- surface reaction C2H6* → C2H5* + H* on the Si-terminated PtSi(011) surface (axes b < a < c): rev-vdW-DF2 (remark: this method missed its lab check) activation energy (Ea) relative to the adsorbed reactant state 1.15 eV, energy of the activated complex relative to the reactant in the gas phase 0.91 eV
- Cl-doped Σ7 (321)[-111] symmetric tilt grain boundary of fcc Ir, substituting for Ir, 1.21 solute atoms per nm²: r2SCAN + Landauer transport (remark: this method missed its lab check on pure metals' clean boundaries; may not be converged) increase in resistance-area product over the clean boundary 0.003 fΩ m², RA 0.758 fΩ m², mean probability of electron backscattering at the interface 60.3 %, areal Landauer conductance 0.7952 ×10¹⁵ S/m²
- CHCHCHC on the mixed aluminum/scandium-terminated Al3Sc (111) surface: rev-vdW-DF2 adsorbate net charge from Bader charge analysis -2.94 e, ΔΦ_ads at an area of 1.16 nm² per adsorbate -0.17 eV, highest adsorbate normal-mode frequency (harmonic approximation) 3019 cm⁻¹
- B3 AlP, As replacing Al (As(Al)), charge +2: PBEsol arsenic–phosphorus distance for the 4 closest phosphorus neighbors 2.36 Å, force constant k of the As–P stretch (4 nearest P atoms) 5.8 eV/Å²
- zinc-blende GaP, S replacing P (S(P)), charge +1, no free-carrier scattering, 1e20 defects/cm³: HSE06 (partly with r2SCAN force constants) + T-matrix and Boltzmann transport (remark: the same calculation in r2SCAN missed its lab check on dopants that give free carriers; the defect's scattering is probably a little low) 300 K lattice thermal conductivity with phonon MFPs boundary-limited to 20 nm 7.62 W/m·K, 300 K lattice thermal conductivity with phonon MFPs boundary-limited to 100 nm 19.5 W/m·K, 300 K lattice thermal conductivity with phonon MFPs boundary-limited to 1000 nm 48.3 W/m·K
- InGaZnO4 in the amorphous phase, O atom (bonded to 1 In, 2 Ga and 1 Zn; 2.67 Å from the defect) at an O vacancy holding two H (charge +2; as one H on metal and a hydroxyl; the missing O was bonded to 1 In, 1 Ga and 1 Zn; nearest metals Zn at 1.9 Å, Ga at 2.0 Å, In at 2.5 Å, Ga at 2.7 Å and Ga at 3.1 Å): r2SCAN (remark: such values missed their lab check; a learned potential made the glass; the sign means little, as η is near 1) ¹⁷O quadrupolar coupling constant C_Q -1.73 MHz, asymmetry parameter η of the electric field gradient tensor 0.94
- electron-attachment-induced fragmentation of vapor-phase TeF6 into TeF5⁻ and neutral F: ωB97M-V//ωB97X-D3(BJ) (remark: not checked against measurements) thermochemical onset at 0 K -1.11 eV
- the gas-phase dissociation InH2(PH3)⁺ → InH2⁺ + PH3: ωB97M-V//ωB97X-D3(BJ) (remark: not checked against measurements) 0 K dissociation energy 1.14 eV
- gaseous CrOCl3, name: trichlorooxochromium: CCSD(T)//ωB97X-D3(BJ) (remark: not checked against measurements; a large triples correction) vertical IE 9.83 eV, adiabatic IE 9.70 eV, electron affinity at the fixed neutral geometry 3.71 eV, adiabatic electron affinity 4.20 eV
- cadmoselite (CdSe), Mo replacing Cd (Mo(Cd)): HSE06 ZPL for capture of a valence-band hole (initial charge state +1) 0.86 eV, Franck–Condon relaxation energy on hole trapping by the +1 charge state 0.44 eV, average vibrational quantum for hole capture by a center of charge +1 21 meV, lower bound on the Huang–Rhys factor S for hole capture in charge state +1 21.0, classical hole capture barrier from the configuration coordinate diagram (initial charge +1) 0.10 eV, luminescence peak if a centre of charge +1 captures a hole radiatively 0.42 eV
- dissociative ionization of gaseous SbH2Br into SbH2 + Br⁺ + 2 e⁻ by electron impact: CCSD(T)//ωB97X-D3(BJ) (remark: not checked against measurements) thermochemical onset at 0 K 14.31 eV
- alpha-Al2O3 (R-3c, rhombohedral), Mg replacing Al (Mg(Al)), charge +1, spin 1, about C1 symmetry, nucleus: O with 3 Al at 1.86 to 2.04 Å, 6.18 Å from the atom with the most spin: r2SCAN on HSE06 geometries nuclear quadrupole coupling constant of ¹⁷O -9.20 MHz, spin density integrated over the atom's Voronoi cell 0.549 electrons
- N(CH3)2* → CH3NCH2* + H* on the Si-terminated Mo3Si(110) surface: r2SCAN+rVV10//rev-vdW-DF2 (remark: the same calculation in rev-vdW-DF2 missed its lab check) activation energy (Ea) relative to the adsorbed reactant state 1.01 eV
- the gas-phase dissociation CHClBrI⁻ (in loosely held pieces) → CClBrI + H⁻: ωB97M-V//ωB97X-D3(BJ) (remark: not checked against measurements) 0 K dissociation energy 4.67 eV
- beta-Si3N4, Pt replacing Si (Pt(Si)), charge -1, spin 1/2, about C1 symmetry, nucleus: N with 2 Si at 1.66 Å and 1 Pt at 2.12 Å, 2.12 Å from the atom with the most spin: r2SCAN on HSE06 geometries (remark: in a test radical the isotropic part was over 25% off the all-electron value) a_iso(¹⁴N) 51.0 MHz, ¹⁴N anisotropic hyperfine constant b (A∥ = a + 2b) 10.6 MHz
- GaN (P63mc), ordered alloy with Al on 1 of 6 Ga sites, wurtzite structure, neutral Ga5AlN6 cell of symmetry P31m, in shear on (10-10) along [-12-10], other stresses relaxed: RPBE (remark: not checked against measurements; earlier instabilities weren't tested) τ_ideal (true shear stress, first peak) 18.8 GPa, engineering shear strain at peak shear stress 28 %, change in ideal shear strength relative to the pure host 1.1 %
- α-cristobalite SiO2(101) with 4.9 single silanols per nm², band of the symmetric N-H stretch of NH2 bonded to Hf and N (one mode per cell) at the reacting site after the step O-HfCl3* + N2H4 → O-HfCl2(NHNH2)* + HCl (earlier: HfCl4 binds at O-H and loses Cl as HCl), 1.6 nm² cell: PBEsol (remark: not checked against measurements; the product may have lower forms; rough, from few k-points) IR band intensity per simulation cell (sum over both field directions parallel to the surface) 7.6 km/mol
- erbium-doped wurtzite GaN (33.3% of cation sites), stress-free, one quasi-random Ga32Er16N48 cell: r2SCAN (remark: not checked against measurements) static dielectric tensor component ε11 = ε22 at constant strain (3 ∥ c) 11.05, static dielectric constant parallel to c at constant strain, ε∥^S 13.96
- N at the Cu(111)/α-quartz SiO2(0001) coincidence interface with O-terminated SiO2, one solute atom per 0.66 nm², matched at 4:1 surface cells, rotated by 0°, SiO2 strained by 2.8% and 2.8%: r2SCAN (remark: this method missed its lab check; an idealized interface, with no sites tried inside the SiO2; the conductor would break within itself first; the bare oxygen-rich face may have a lower form) change in Griffith work of interfacial separation per solute atom (Rice-Wang, negative if embrittling), solute on the copper fracture surface -0.98 eV, solute-induced change in work of separation, with the solute on the Cu side after fracture -0.24 J m-2
- single Zn-for-Cu substitution in the uppermost atomic plane of Cu(111): RPBE on rescaled rev-vdW-DF2 geometries (remark: the same calculation in rev-vdW-DF2 missed its lab check on pure metals) reaction energy ΔE for host + Zn(s) → Zn-substituted host + Cu(s) -0.41 eV, solute segregation energy (zero at the corresponding site 4.1 Å deep, negative where this site is more stable) -0.20 eV
- a-InGaZnO (In:Ga:Zn = 2:1:2), In atom (bonded to 6 O at 2.13 to 2.36 Å), defect-free, quenched sample 2: r2SCAN (remark: such values missed their lab check, which had only other elements; a learned potential made the glass) C_Q(¹¹⁵In) 150 MHz, asymmetry parameter η of the electric field gradient tensor 0.55
- gas-phase CuCl(CO) fragmentation yielding CuCl and CO: ωB97M-V//ωB97X-D3(BJ) (remark: not checked against measurements) energy required to break the bond at T = 0 K 1.60 eV
- Mo(CO)6 adsorbed on hydroxylated bixbyite Y2O3(111), with 3.1 bridging OH per nm², coverage 0.52 per nm², intact: r2SCAN+rVV10 (remark: a bond of the surface opens) distortion energy of the surface on adsorption 4.87 eV, adsorbate distortion energy 3.10 eV, E_int between the deformed adsorbate and surface -9.57 eV, nonlocal vdW term of the adsorption energy -0.57 eV
- bare TiN(100) slab, reaction [C5H7O2]* + RuCp2 → C5H5* + [C5H7O2]Ru(C5H5)* (RuCp2 = bis(cyclopentadienyl)ruthenium) at a full inhibitor layer of acetylacetone (enol) (bound by Hacac → C5H7O2* + ½ H2; 3.4 per nm²), 1.78 nm² cell, gas at 10 Pa: transition-state theory on rev-vdW-DF2//r2SCAN+rVV10 (remark: not checked against measurements; from a constrained structure, not a true saddle; with estimated vibrations) log10 k_fwd (k_fwd in s⁻¹, adsorbed reactant) at 250 °C -45.7
- breakdown of CH2NH already adsorbed on rhodium (111) into CH2* and NH*: r2SCAN+rVV10//rev-vdW-DF2 (remark: not checked against measurements; the slab's lower magnetic state isn't used) energy change of the surface reaction, each species adsorbed on its own -0.39 eV
- the gas-phase reaction ZnCl(OEt) → Zn(OEt) + Cl: r2SCAN-D4//PBE0-D3(BJ) bond dissociation enthalpy (BDE) at 298 K 433.3 kJ mol⁻¹
- Cu2O(100) with 5.6 bridging OH per nm² (a model of copper's native oxide), H2 adsorbed on a full inhibitor layer of 3-hexyne (bound by hexyne + H* → C6H11*; 2.8 per nm²), 1.43 nm² cell: rev-vdW-DF2//r2SCAN+rVV10 (remark: r2SCAN+rVV10 missed its lab check on layers' densities and losses) non-dissociative adsorption energy (negative if bound) -0.04 eV
- BuSH adsorbed on amorphous Si2N2O with 1.7 NH2, 3.4 OH and 3.4 NH per nm², coverage 0.85 per nm², intact: r2SCAN+rVV10 (remark: one small patch, and a learned potential made the glass; the surface is metastable, as it has a lower form) S-H(ads)···N hydrogen bond length (shortest, H···N) 2.12 Å, largest change in S–H bond distance upon adsorption 0.015 Å
- Y3Pt2Ga9 (Immm, orthorhombic), r2SCAN structure, axes a < b < c: r2SCAN ρλ along the a axis at constant λ 15.9 ×10⁻¹⁶ Ω m², product of bulk resistivity and electron mean free path for current along b, with constant mean free path 18.1 ×10⁻¹⁶ Ω m², product of bulk resistivity and electron mean free path for current along c, with constant mean free path 35.4 ×10⁻¹⁶ Ω m², ρλ product (constant mean free path, from the direction-averaged conductivity) 20.5 ×10⁻¹⁶ Ω m²
- amorphous HfO2 MIM capacitor with Ru(0001) electrodes, O atom (bonded to 4 Hf at 2.18 to 2.33 Å; 2.2 Å from the defect's centre; 4.6 Å into the amorphous HfO2 from the electrode's outer plane) at an O vacancy (3.3 Å into the amorphous HfO2 from the electrode's outer plane) in a stack: LAK ΔSCF on r2SCAN geometries (remark: atoms' shifts narrowly missed their lab check; one small model of the interface; the stack has a lower, rebuilt form; the oxide's binding energies are probably too high) XPS binding energy of O 1s with respect to the Fermi level, calibrated to a single experimental line 531.08 eV
- free-standing α-PbO2-type (Pbcn) TiO2(001) slab with 5 cation layers, indexed on a 4.5 × 5.5 × 4.9 Å cell, bare: r2SCAN+rVV10 (remark: not checked against measurements; the k-mesh can miss a band edge) average ionization potential of the two surfaces 7.20 eV, electron affinity χ (two-surface average) 4.35 eV, calculated bandgap energy (counting any surface states) 2.85 eV
- amorphous In-Ga-Zn oxide (In:Ga:Zn = 1:3:6), Zn atom (neighbours O at 1.96, 2.01, 2.16 and 2.20 Å; H at 1.73 Å; nearest metal Ga at 3.09 Å; 1.73 Å from the defect) at an O vacancy holding one H (charge 0; as H on metal; the missing O was bonded to 1 Ga and 2 Zn; nearest metals Ga at 1.7 Å, Zn at 1.8 Å, Zn at 2.2 Å, Zn at 2.6 Å and Ga at 3.2 Å): LAK on r2SCAN geometries (remark: a learned potential made the glass; this form is never the stable one in HSE06) s-orbital spin population in the atom's PAW sphere 0.009 electrons, p contribution to the atom's net spin in its projector augmented-wave (PAW) sphere 0.018 electrons, d spin density integrated over the atom's PAW sphere 0.011 electrons